Simulation summary

[PET-OMat-S (machine-learned potential)] hexagonal Co₅Cu [P-6m2]: shear modulus (Hill average) = 81.51 GPa, Young's modulus (Hill average) = 210.4 GPa, elastic constant C11 = 294.1 GPa, elastic constant C12 = 127.9 GPa, elastic constant C13 = 86.29 GPa, elastic constant C33 = 318.8 GPa